Calculated properties

Calculations on rhombohedral Se2Te5Zn7 (space group R3m, No. 160) with r2SCAN0 yield a calculated min. direct gap of 2.371 eV.

With HSE06+D3(BJ), we obtain for trigonal Te ((10-10) in-plane biaxial strain of +0.75%) a calculated min. direct gap of 0.603 eV. Experiment gives unstrained Te (hexagonal, P3121) a band gap of 0.34 eV.